Computed values

formula & case & functional & remark & result \\
\hline
amorphous oxide of In and Zn in the atomic ratio 5:1 & In atom (bonded to 5 O and 1 H; to 5 O without the defect; 2.00 Å from the defect) at an O vacancy holding two H (charge 0; as two H on metals; the missing O was bonded to 3 In; nearest metals In at 2.0 Å, In at 2.3 Å, In at 2.5 Å, Zn at 2.9 Å and In at 3.4 Å) & r²SCAN & such values missed their lab check, which had only other elements; a learned potential made the glass; the sign means little, as η is near 1 & ¹¹⁵In nuclear quadrupole coupling constant (C_Q) -43 MHz; asymmetry parameter η of the electric field gradient tensor 0.96 \\
amorphous oxide of Ga and Zn in the atomic ratio 1:2 & Zn atom (bonded to 3 O; to 4 O without the defect; 1.93 Å from the defect) at an O vacancy holding one H (charge -1; as H on metal; the missing O was bonded to 1 Ga and 3 Zn; nearest metals Zn at 1.7 Å, Ga at 1.9 Å, Zn at 1.9 Å, Zn at 2.0 Å and Zn at 3.5 Å) & r²SCAN & such values missed their lab check; a learned potential made the glass; it may ionize in a larger cell; metals trap two of the electrons, and in HSE06 such forms are almost never as stable as charge +1; the sign means little, as η is near 1 & ⁶⁷Zn quadrupole coupling constant (C_Q) -15.5 MHz; asymmetry parameter η of the electric field gradient tensor 0.93 \\
clean AlN(10-10) surface & surface N atom (bonded to 3 Al, and to C of the adsorbate; level with the adsorbate-free surface's top heavy atom) beside intact adsorbed hexafluorobutadiene, surface coverage 1.08 nm⁻² & PBEsol ΔSCF on r2SCAN+rVV10 geometries & its lab check passed, but had no case like this; at best metastable, as a reacted form is lower & N 1s core ionization energy (relative to the vacuum level of the surface with no adsorbate, calibrated using one experimental peak) 402.68 eV; N 1s chemical shift referenced to the substrate's own N 1s line 1.33 eV \\
clean Ru(0001) single-crystal surface & ordered monolayer of the phosphonic acid C12H27O3P (R-PO(OH)2 → RPO3H* + ½ H2, R = dodecyl) & rev-vdW-DF2 & not checked against measurements; a small difference, which magnifies errors & differential reaction energy per molecule from 3.17 to 3.97 molecules/nm² (negative = favorable) -3.3 eV; differential reaction energy per molecule from 3.97 to 4.54 molecules/nm² (negative = favorable) -3.3 eV \\